CuAl2Se4 in I-42m, no. 121 was studied in r2SCAN, where its atomic volume equals 23.4 Å³/atom. Within r2SCAN, Nd2ONBr in P3m1 is found to have an atomic volume of 21.0 Å³/atom. NiRuAs in F-43m was studied in r2SCAN, where its atomic volume equals 14.3 Å³/atom. Na2HgPb in F-43m, no. 216 was studied in r2SCAN, where its atomic volume equals 25.0 Å³/atom. Within r2SCAN, VFe2Ni in R-3m, no. 166 is found to have an atomic volume of 11.7 Å³/atom. KNaBi2Ti4O12 in Amm2, no. 38 was studied in r2SCAN, where its atomic volume equals 12.8 Å³/atom. RhCu3Al4 in P4/mmm was studied in r2SCAN, where its atomic volume equals 13.0 Å³/atom. RbTl2IrBr6 in Pmmn, no. 59 was studied in r2SCAN+rVV10, where its atomic volume equals 36.3 Å³/atom. Sr2ZnAl3 in Cm was studied in r2SCAN, where its atomic volume equals 24.6 Å³/atom. MgPd2Al2 in P4/mbm, no. 127 was studied in r2SCAN, where its atomic volume equals 15.7 Å³/atom. Ba3Cu3Sc3InO12 in I222, no. 23 was studied in r2SCAN, where its atomic volume equals 13.7 Å³/atom. Ca3Au2In in P4/mmm, no. 123 was studied in r2SCAN, where its atomic volume equals 25.1 Å³/atom. Within r2SCAN, ScHfTi2As2 in I4mm, no. 107 is found to have an atomic volume of 17.5 Å³/atom. Within r2SCAN+U, Sr2Ti2O5 in Cmmm, no. 65 is found to have an atomic volume of 13.2 Å³/atom. Ni2Pd6Au in C2/m, no. 12 was studied in r2SCAN, where its atomic volume equals 14.5 Å³/atom. Within r2SCAN+rVV10, Cs2LiLuAs2 in Ibam, no. 72 is found to have an atomic volume of 32.1 Å³/atom. K2TeF6 in P31c, no. 159 was studied in r2SCAN, where its atomic volume equals 16.4 Å³/atom. La6RhIrPt2 in R3, no. 146 was studied in r2SCAN, where its atomic volume equals 31.1 Å³/atom. Within r2SCAN+rVV10, RbZnNpS3 in Cmcm, no. 63 is found to have an atomic volume of 26.4 Å³/atom. Within r2SCAN, RhPt5B3 in C2/m, no. 12 is found to have an atomic volume of 13.1 Å³/atom. Within r2SCAN+U, SrCoF4 in I4_1/a, no. 88 is found to have an atomic volume of 14.3 Å³/atom. Within r2SCAN, FeCuAl2 in P4/mmm, no. 123 is found to have an atomic volume of 12.5 Å³/atom. Within r2SCAN, Sc3Cu3Zn8 in Immm is found to have an atomic volume of 15.4 Å³/atom. Cu4Ge in I4/m, no. 87 was studied in r2SCAN, where its atomic volume equals 12.2 Å³/atom. CsLiPuO3 in P2_1/m, no. 11 was studied in r2SCAN+U, where its atomic volume equals 18.1 Å³/atom. Within r2SCAN, Sc2SiC in C2/c is found to have an atomic volume of 16.6 Å³/atom. Within r2SCAN, Mg6Sb2N in Fm-3m, no. 225 is found to have an atomic volume of 19.4 Å³/atom. Rh4InAs3 in Imm2 was studied in r2SCAN, where its atomic volume equals 16.4 Å³/atom. Y2CuGe in P2_1/m, no. 11 was studied in r2SCAN, where its atomic volume equals 22.4 Å³/atom. Within r2SCAN+rVV10, BaCeAuSe3 in Cmcm, no. 63 is found to have an atomic volume of 27.8 Å³/atom. SrCu4BiP2 in P4/mmm, no. 123 was studied in r2SCAN, where its atomic volume equals 18.5 Å³/atom. Within r2SCAN, BaTbNpO6 in P-31c, no. 163 is found to have an atomic volume of 17.8 Å³/atom.